Calculated properties

α-cristobalite SiO2(101) with 4.9 single silanols per nm², band of the Mo-Cl stretch of Cl bonded to Mo (one mode per cell) at the reacting site after the step O-MoCl4* + H2O + H2O → O-MoCl3(OH)* + HCl + H2O (earlier: MoCl5 binds at O-H and loses Cl as HCl), 1.6 nm² cell
functional: rev-vdW-DF2
remark: such values missed their lab check in r2SCAN+rVV10; the product may have lower forms; less sure, as it couples to atoms that were held
harmonic frequency ω: 403 1/cm

dissociation of adsorbed CH₂CH into adsorbed C₂H₂ and H on the Co/Si-terminated CoSi(100) surface
functional: harmonic transition-state theory on r²SCAN+rVV10//rev-vdW-DF2
remark: the same calculation in rev-vdW-DF2 missed its lab check on barriers; the slab's lower magnetic state isn't used
base-10 logarithm of the forward reaction rate constant in s⁻¹ at 200 °C: -0.4
base-10 logarithm of the forward reaction rate constant in s⁻¹ at 300 °C: 2.0
base-10 logarithm of the forward reaction rate constant in s⁻¹ at 400 °C: 3.6
log10 kb (s⁻¹ per site, unit coverages) at 300 °C: 8.3

gas-phase reaction BEtCl2 → BEtCl + Cl
functional: a collision-limit estimate on PBE0-D3(BJ)
remark: not checked against measurements
log10(k∞,max/s⁻¹) at 200 °C: -38.1
log10(k∞,max/s⁻¹) at 300 °C: -28.5
log10(k∞,max/s⁻¹) at 400 °C: -21.7

bixbyite In2O3 [Ia-3], F on O's site next to N on O's site, charge +1, spin 1/2, about C1 symmetry, nucleus: In with 5 O at 2.09 to 2.21 Å and 1 N at 2.54 Å, 2.54 Å from the atom with the most spin
functional: hybrid DFT (HSE06)
remark: the sign means little, as η is near 1
CQ(¹¹⁵In): -122 MHz
asymmetry parameter η: 0.96

isolated slab of 6 cation layers cleaved from bulk rutile TiO₂ (P42/mnm) along the (101) plane, at +2% biaxial strain, bare
functional: r²SCAN+rVV10
remark: this method missed its lab check
expansion (+) or contraction (−) of the 1–2 cation layer spacing relative to bulk (numbering starts at the outermost layer, both faces averaged): -5.5 %
expansion (+) or contraction (−) of the 2–3 cation layer spacing relative to bulk (numbering starts at the outermost layer, both faces averaged): 3.0 %
expansion (+) or contraction (−) of the 3–4 cation layer spacing relative to bulk (numbering starts at the outermost layer, both faces averaged): -1.1 %

glassy Hf₂Si₂O₅N₂, reaction Si-N + HF → Si-F + H-N of one molecule with one Si-N bond, at one 1.68 Å bond picked as typical, with the attacked Si bonded to 3 O and 1 N, and the leaving N to 2 Si and 1 Hf at angles of 117° and 121° to the bond
functional: rev-vdW-DF2 on r²SCAN+rVV10 geometries
remark: the same calculation in r2SCAN+rVV10 missed its lab check on reaction energies; a learned potential made the glass; other bonds change too; the search is unsure in glasses with a metal; the molecule splits at another bond first
product-state energy with the free molecule plus empty glass as the zero of energy (negative = more stable): -0.36 eV

CH2CH(O)CHCH adsorbed on Mo(110)
functional: rev-vdW-DF2
net Bader charge of the adsorbate: -1.98 e
work-function difference between the surface with and without the adsorbate, one adsorbate per 1.12 nm²: -0.54 eV
maximum harmonic vibrational wavenumber of the adsorbate: 2973 1/cm

a-In–Ga–Zn–O with cation ratio In:Ga:Zn = 2:2:1, Ga atom (bonded to 4 O at 1.82 to 1.88 Å), defect-free, quenched sample 1
functional: LAK on r²SCAN geometries
remark: such values missed their lab check; a learned potential made the glass
C_Q(⁷¹Ga): 12.8 MHz

anatase-type TiO₂ containing 1 oxygen vacancy and 1 Ti-site Ba for every 16 formula units, lowest arrangement found, stress-free, space group P1, the ideal anatase cell's axes a ≤ b
functional: PBEsol on r²SCAN+rVV10 geometries
remark: this method missed its lab check; the anatase cell is partly reconstructed
a-axis high-frequency permittivity ε∞: 6.54
electronic dielectric constant ε∞ along b: 6.23
high-frequency dielectric constant along c: 5.93

gaseous TaF5(NCMe)⁻, doublet, anion of: (acetonitrile)pentafluorotantalum
functional: ωB97X-D3(BJ)
widest F–Ta–N angle: 179 deg

clean Cu(111), reaction Hf(OtBu)4 → C16H35HfO4* + H* (by C-H scission; Hf(OtBu)4 = tetrakis(tert-butoxo)hafnium) at a full inhibitor layer of butanethiol (bound by BuSH → C4H9S* + ½ H2; 6.1 per nm²), less one molecule per cell,, 1.48 nm² cell, gas at 10 Pa
functional: transition-state theory on r²SCAN+rVV10
remark: not checked against measurements; a surface atom is drawn up, over an unknown barrier; an unconfirmed saddle; with estimated vibrations
Arrhenius Ea of the reaction from the adsorbed state at 250 °C: 2.46 eV
log10(A / s⁻¹) for the reaction from the adsorbed state at 250 °C: 11.6
common logarithm of the forward reaction rate coefficient (per second, from the adsorbed state) at 250 °C: -12.1
log10 of the reverse rate constant in s⁻¹ at 250 °C: 7.1
decadic logarithm of the reaction probability per incident molecule at 250 °C: -25.6

amorphous Al2O3 with 7.2 OH per nm², full inhibitor layer of trimethylamine (bound by NMe3 → NMe3*), 1.11 nm² cell, 0.9 molecules per nm²
functional: r²SCAN+rVV10
remark: another form might fill its gaps; one patch of a glass that a learned potential made; the slab has a lower form; this layer may not form
HOMO level of the slab relative to vacuum: -6.22 eV
conduction band minimum of the slab relative to vacuum: -1.57 eV